Calculated properties

DFT (r2SCAN) predicts that a Ba atom occupying an Al lattice site (Ba_Al) in luzonite AlAs4Ga3 (P-43m) (ordered phase of the alloy) has a net atomic charge of Ba from Bader analysis, defect charge state +1 of 1.27 e, a net atomic charge of Ba from Bader analysis, defect charge state 0 of 1.29 e and a net atomic charge of Ba from Bader analysis, defect charge state -1 of 1.29 e.
DD-PBE0 on HSE06 geometries predicts that a Sn–As defect pair (Sn_Ga–As_Ga) in zinc-blende AsGa (charge 0, spin 1/2, about Cs symmetry, nucleus: As with 2 Ga at 2.45 Å and 1 Sn at 2.57 Å, 3.24 Å from the atom with the most spin) has an arsenic-75 quadrupolar coupling constant CQ of 92.6 MHz and a Voronoi spin population of the atom of 0.027 electrons.